Computed values

* SrNpHfO₆ (P-31c): r2SCAN+U local magnetic moment on Np 1.05 Bohr magnetons, local magnetic moment on O -0.05 Bohr magnetons
* MgNi₈ (I4/mmm): r2SCAN local magnetic moment on Mg -0.04 Bohr magnetons
* BaEuCl₂F₂ (P4mm): r2SCAN local magnetic moment on Eu 6.79 Bohr magnetons
* Mn₃CoRu₂As₃ (Amm2): r2SCAN local magnetic moment on Co -0.08 Bohr magnetons, local magnetic moment on Ru 0.15 Bohr magnetons
* MnPtPuO₆ (C2/c): r2SCAN+U local magnetic moment on Mn 3.44 Bohr magnetons, local magnetic moment on Pu 2.86 Bohr magnetons
* MnNi₉Al₂ (P4/mmm): r2SCAN local magnetic moment on Mn 3.54 Bohr magnetons, local magnetic moment on Al -0.04 Bohr magnetons
* CaCo₂O₂(PO₄)₂ (Fddd): r2SCAN+U local magnetic moment on Co 2.05 Bohr magnetons
* V₂Co₉Pd (P4/mmm): r2SCAN local magnetic moment on V -1.32 Bohr magnetons, local magnetic moment on Pd 0.33 Bohr magnetons
* Ba₃Fe₂RuO₉ (P-3m1): r2SCAN+U local magnetic moment on Ru 1.06 Bohr magnetons
* YbBi₂O₄ (P2₁/m): r2SCAN+rVV10 local magnetic moment on Yb 0.57 Bohr magnetons
* ScI2 (P63mc): r2SCAN+rVV10 local magnetic moment on Sc 0.31 Bohr magnetons
* Li₂MnUSe₄ (P2/m): r2SCAN local magnetic moment on Mn 4.45 Bohr magnetons, local magnetic moment on U 2.05 Bohr magnetons